Simulation summary

Compound, Symmetry, Case, Method, Remark, Vacuum work function [eV]
Ta₅Te₂, -, "substitutional Sb on the Ta site (Sb(Ta)) (next to 13 Ta and 1 Te) in a sheet, 1 of 20 replaced", optB88-vdW, doubtful, 4.18
Pt4NiAg, P4/mmm, "(110) surface, 5.8 Å film", BEEF-vdW, -, 5.47
(101) CeSbTe surface, P4/nmm, 7.8 Å thin film, PBEsol, -, 4.46
(101̄0) NiPdF₆ surface, R3̄, 4.3 Å thin film, r2SCAN+rVV10, -, 8.34
(110) VTi₂Zr₂N₅ surface, I4mm, 8.7 Å thin film, HISS, -, 2.27
(112̄0) GaCuPdBa surface, R3m, 8.7 Å thin film, TM, -, 3.01
(112̄0) GaInAg₂Ca₄ surface, R3̄m, 7.8 Å thin film, HSE06, -, 3.34
Mg3La3Ir2Au, P-62m, "(10-10) surface, 6.5 Å film", PBEsol, -, 2.78
(112̄0) Ge₅Si₄C surface, R3m, 5.7 Å thin film, HISS, -, 4.77
(112̄0) Co₃Fe surface, R3̄m, 3.7 Å thin film, r2SCAN, -, 4.07
YZr2Ga, -, "(110) film, about 8 Å thick (on the ordered crystal's own axes), with Hf for the outermost Zr", MS-PBEl, -, 3.10
(100) FeHfP surface, Pnma, 15.5 Å thin film, r2SCAN, -, 4.81